Simulation summary

## rhombohedral SrV2Bi2O7 (R32)
PBE+U results
formation energy: -2.17 eV/atom

## tetragonal La2TiScO6 (P4/mmm)
SevenNet-0 (machine-learned potential) results
lowest optical phonon at the zone centre (negative if imaginary): -131.5 cm⁻¹